* Fe3RhCo2 (space group P4/mmm): PBEsol+DMFT maximum long-time d-shell magnetic moment in the paramagnetic phase 2.567 μB, largest instantaneous d-shell magnetic moment 2.791 μB
* hexagonal HNiOCl (space group P63mc), (11-20) face, d_slab = 8.3 Å: SOGGA total magnetic moment per atom 0.50 μ_B/atom
* tetragonal SrZrPd2 (space group P4/mmm), (110) face, d_slab = 4.8 Å: r²SCAN+SOC (remark: doubtful: it includes the strain energy of another functional's geometry) surface formation energy 0.88 J m⁻²
* monoclinic MgZn3SeTe3 (space group Cm): BEEF-vdW computed band gap 1.07 eV
* tetragonal LaAgF4 (space group P4/mmm): SG4 (remark: doubtful) direction-averaged hole mass mh (harmonic mean) 8.023 m₀
* K2NiF4-type Ba2SnO4, Co_Sn defect, substituted fraction x = 1/5: DFT-r2SCAN (remark: doubtful) net spin magnetisation per cell 5 μB, largest on-site spin moment 3.230 μB
* hexagonal Zr2Co12P7 (space group P-6): DFT-HSE06 (remark: doubtful: the run may have ended in a false, metastable or unconverged electronic or spin state) density of electronic states g(E) within roughly 0.4 eV on either side of the Fermi level 0.218 states/eV per atom, DOS spin polarization near EF 54.87 %, largest on-site spin moment 1.749 μB
* Sc3AuAl2 (space group P4/mmm): DFT-PBEsol frequency of the lowest Γ-point optical mode (negative values denote imaginary frequencies) 78.45 1/cm
* tetragonal NbRu3Ge2 (space group P4/mmm), Ge_Nb (q = 0) defect, 24-atom host supercell: DFT-PBEsol density of electronic states g(E) within roughly 0.4 eV on either side of the Fermi level 0.439 states/eV per atom
* Sn2Ge4SeTe5 (space group P3m1), Sb substituting for Sn (3-fold site), 1 in 6: DFT-HSE06 (remark: doubtful: it includes the strain energy of another functional's geometry) substitution energy 1.31 eV
* tetragonal Yb2Pd5Pt (space group I4/mmm): DFT-r2SCAN density 13.16 g/cm^3, mean distance to the closest neighbouring atom 2.876 Å, a-axis length 5.790 Å, length of lattice vector c 8.077 Å, average distance between Pt and its 12 nearest neighbours 2.882 Å, average distance between Pd and its 12 nearest neighbours 2.882 Å
* Na3GaI4 (space group I4/mmm): DFT-PBEsol computed band gap 1.88 eV